Computed values

Q: What does r2SCAN meta-GGA give for La2Ir5Ga2 (space group No. 166)?
A: The mean Bader basin volume (La) is 19.6 Å³, the mean Bader basin volume (Ir) is 20.0 Å³ and the mean Bader basin volume (Ga) is 11.9 Å³.

Q: What does r2SCAN meta-GGA give for La8CoRhPt2 (space group No. 10)?
A: The mean Bader basin volume (La) is 30.2 Å³, the mean Bader basin volume (Co) is 29.8 Å³, the mean Bader basin volume (Rh) is 37.2 Å³ and the mean Bader basin volume (Pt) is 40.0 Å³.

Q: What does r2SCAN+rVV10 give for Sn2SbCl7 (space group No. 15)?
A: The mean Bader basin volume (Sn) is 27.7 Å³, the mean Bader basin volume (Sb) is 22.6 Å³ and the mean Bader basin volume (Cl) is 30.2 Å³.

Task: estimate the r2SCAN meta-GGA result for Sr2Cu2Al3 (space group C2/m).
Answer: mean Bader basin volume (Sr) 21.0 Å³, mean Bader basin volume (Cu) 25.3 Å³ and mean Bader basin volume (Al) 19.8 Å³

Task: estimate the r2SCAN meta-GGA result for SrNiIn3 (space group No. 107).
Answer: mean Bader basin volume (Sr) 20.4 Å³, mean Bader basin volume (Ni) 19.4 Å³ and mean Bader basin volume (In) 27.4 Å³

Q: What does r2SCAN meta-GGA give for Nb2V2GeSi (space group P4mm)?
A: The mean Bader basin volume (Nb) is 15.4 Å³, the mean Bader basin volume (V) is 11.2 Å³, the mean Bader basin volume (Ge) is 18.8 Å³ and the mean Bader basin volume (Si) is 17.9 Å³.

Q: What does r2SCAN meta-GGA give for Sc3Ru3BP2 (space group No. 189)?
A: The mean Bader basin volume (Sc) is 9.4 Å³, the mean Bader basin volume (Ru) is 17.4 Å³, the mean Bader basin volume (B) is 9.1 Å³ and the mean Bader basin volume (P) is 18.7 Å³.

Task: estimate the r2SCAN meta-GGA result for TaMnGa (space group No. 74).
Answer: mean Bader basin volume (Ta) 17.1 Å³, mean Bader basin volume (Mn) 12.9 Å³ and mean Bader basin volume (Ga) 14.7 Å³

Q: What does r2SCAN+U give for BaW4O12 (space group No. 229)?
A: The mean Bader basin volume (Ba) is 18.6 Å³, the mean Bader basin volume (W) is 9.1 Å³ and the mean Bader basin volume (O) is 14.1 Å³.

Q: What does r2SCAN meta-GGA give for Cu2NiSe3 (space group No. 9)?
A: The mean Bader basin volume (Cu) is 14.2 Å³, the mean Bader basin volume (Ni) is 13.5 Å³ and the mean Bader basin volume (Se) is 25.7 Å³.

Q: What does r2SCAN meta-GGA give for Cs3PmSb2O6 (space group No. 164)?
A: The mean Bader basin volume (Cs) is 34.5 Å³, the mean Bader basin volume (Pm) is 16.3 Å³, the mean Bader basin volume (Sb) is 28.4 Å³ and the mean Bader basin volume (O) is 16.5 Å³.

Q: What does r2SCAN meta-GGA give for ScCoRuSn (space group F-43m)?
A: The mean Bader basin volume (Sc) is 9.8 Å³, the mean Bader basin volume (Co) is 14.7 Å³, the mean Bader basin volume (Ru) is 19.9 Å³ and the mean Bader basin volume (Sn) is 17.8 Å³.

Task: estimate the r2SCAN+rVV10 result for C2H12FeN10O6 (space group No. 2).
Answer: mean Bader basin volume (Fe) 8.5 Å³, mean Bader basin volume (C) 5.5 Å³, mean Bader basin volume (O) 17.5 Å³, mean Bader basin volume (N) 12.9 Å³ and mean Bader basin volume (H) 1.7 Å³

Q: What does r2SCAN+rVV10 give for Ba2AlBiSb (space group No. 59)?
A: The mean Bader basin volume (Ba) is 30.9 Å³, the mean Bader basin volume (Al) is 20.7 Å³, the mean Bader basin volume (Bi) is 51.0 Å³ and the mean Bader basin volume (Sb) is 56.1 Å³.

Q: What does r2SCAN+rVV10 give for Cs6H3IBr2 (space group C2/m)?
A: The mean Bader basin volume (Cs) is 42.1 Å³, the mean Bader basin volume (H) is 22.8 Å³, the mean Bader basin volume (I) is 58.7 Å³ and the mean Bader basin volume (Br) is 47.8 Å³.

Q: What does r2SCAN meta-GGA give for GdZn2 (space group No. 74)?
A: The mean Bader basin volume (Gd) is 19.3 Å³ and the mean Bader basin volume (Zn) is 20.5 Å³.